{"compound": "YIrBi", "space_group": "F-43m", "method": "r2SCAN+rVV10", "theoretical E_g [eV]": 0.00}
{"compound": "CsRbSeO4", "space_group": "P3m1", "method": "r2SCAN", "highest Γ-point phonon frequency without LO–TO splitting [cm⁻¹]": 903, "wavenumber of the most intense infrared absorption band [cm⁻¹]": 841, "relative contribution of the strongest band to the total infrared intensity [%]": 24, "maximum IR mode intensity [km/mol per formula unit]": 515, "total IR intensity per unit volume [km/mol per Å³]": 14.54}
{"compound": "BaHfS₃", "space_group": "Pnma", "method": "HSE06", "theoretical E_g [eV]": 1.67}
{"compound": "BaAuSi", "space_group": "Immm", "method": "r2SCAN", "ρ_calc [g/cc]": 7.27, "E_hull (compound itself excluded from the hull) [meV per atom]": 33, "cohesive energy E_c [eV per atom]": 4.05, "DOS(E_F) [per eV per atom]": 0.51}
{"compound": "proustite Ag₃AsS₃", "method": "HSE06", "theoretical E_g [eV]": 1.90, "expt.": "band gap = 2.0 eV (approximate)"}
{"compound": "CdGeN₂", "space_group": "I-42d", "method": "r2SCAN", "atomic volume [Å3/atom]": 13.1}
{"compound": "LiMg₄In", "space_group": "Amm2", "method": "r2SCAN", "ΔE_f [eV per atom]": -0.10}
{"compound": "ScGaSeS₂", "space_group": "Pmn2₁", "system": "temperature: 300", "method": "Boltzmann equation in PET-OMAD (on a structure that the potential relaxed and DFT didn't)", "mean free path above which phonons carry half of the heat at 300 K (Boltzmann transport, machine-learned potential) [nm]": 33.5}
{"compound": "LuBi2O4Cl", "space_group": "P4/mmm", "method": "HSE06", "remark": "without LO-TO splitting", "highest phonon wavenumber at q = 0 (without LO–TO splitting) [cm⁻¹]": 568}
{"compound": "ThAu₂", "space_group": "P6/mmm", "method": "PBEsol", "phonon-limited resistivity along the most conductive direction at 300 K [uOhm cm]": 15.81, "resistivity anisotropy ρ_max/ρ_min": 1.28, "phonon-limited electrical resistivity at 77 K from the Ziman formula [uOhm cm]": 4.06, "phonon-limited (1/ρ)(dρ/dT) at T = 300 K [% per K]": 0.34, "Drude transport lifetime τ_tr at T = 300 K [fs]": 12.2, "PBEsol plasma energy [eV]": 4.67}
{"compound": "KInO₂", "space_group": "R-3m", "method": "r2SCAN", "high-frequency dielectric constant ε_∞ (r2SCAN)": 3.60}
{"compound": "NbRuH₆", "space_group": "Fm-3m", "method": "PBE", "maximum atomic magnetic moment μ_max [μB]": 0.56, "magnetization [T]": 0.13, "unsigned degree of spin polarisation at E_F [%]": 100, "energy of the lowest non-ferromagnetic order relative to the ferromagnetic state [meV per magnetic atom]": 31}
{"compound": "NbO₂Br", "space_group": "Cm", "method": "r2SCAN+rVV10", "ΔE_f [eV per atom]": -2.19}
{"compound": "Rb2HgTe2", "space_group": "Ibam", "method": "r2SCAN+rVV10", "lowest optical phonon frequency ω_opt(Γ) [cm⁻¹]": 39, "maximum phonon frequency ω_max at Γ (with NAC) [cm⁻¹]": 134}
{"compound": "RbNaSiO₃", "space_group": "Pna2₁", "method": "r2SCAN", "static k value": 7.1}
{"compound": "SbPO₄", "space_group": "P2₁/m", "method": "r2SCAN, of the electrons alone, at long wavelengths", "linear birefringence": 0.165, "refractive index n": 1.872}
{"compound": "Al₄Si₇P₅", "space_group": "P-4m2", "method": "PBEsol, at 300 K with vibrations", "vibrationally corrected PBEsol equilibrium volume at 300 K [Å3/atom]": 20.11}
{"compound": "Cs₂TeO₃", "space_group": "P321", "method": "HSE06", "theoretical direct gap E_g^dir [eV]": 4.86}
{"compound": "ScOCl", "space_group": "Pmmn", "method": "HSE06", "theoretical direct gap E_g^dir [eV]": 5.99}
{"compound": "ThGa₂C₂", "space_group": "P-3m1", "method": "r2SCAN", "energy width ΔE of the transparent range above the lowest plasmon resonance [eV]": 0.00, "width of the energy window where the principal components of Re ε differ in sign [eV]": 0.39, "C*": 5, "lightness L*": 74, "red–green coordinate a*": -4, "CIELAB yellow-blue coordinate b*": 2}
{"compound": "Ba2MgAl3", "space_group": "R-3m", "method": "r2SCAN, from the optical spectrum", "Drude plasma frequency [eV]": 4.47}
{"compound": "PdPb", "space_group": "P6₃/mmc", "system": "wavelength: 633, thickness: 10", "method": "PBEsol", "minimum ħω_p over polarizations [eV]": 5.38, "reflectivity R(λ = 633 nm) [%]": 75, "Q_LSP (−ε′/ε″) at 633 nm": 1.42, "lightness L*": 86, "red–green coordinate a*": 1, "CIELAB yellow-blue coordinate b*": 11}
{"compound": "K₅BiMoO₄", "space_group": "P-42m", "method": "r2SCAN", "ρ_calc [g/cc]": 2.85, "E_hull (compound itself excluded from the hull) [meV per atom]": 47, "cohesive energy E_c [eV per atom]": 3.73}
{"compound": "RbZn₂ScS₄", "space_group": "P-3m1", "method": "r2SCAN", "atomic volume [Å3/atom]": 22.0}